First-principles data

Compound, Space group, Case, Method, Remark, Result
HfVN₂, "P4/mmm, No. 123", -, PBEsol, -, elastic constant C13 100.6 GPa; elastic constant C33 594.1 GPa; elastic constant C44 126.6 GPa; Poisson's ratio (Hill average) 0.245; longitudinal speed of sound in a polycrystal 6.863 km/s; transverse speed of sound in a polycrystal 3.987 km/s
platinum(IV) sulfide, -, sheet, SevenNet-l3i5 (machine-learned potential), without LO-TO splitting, highest zone-center phonon 306 cm⁻¹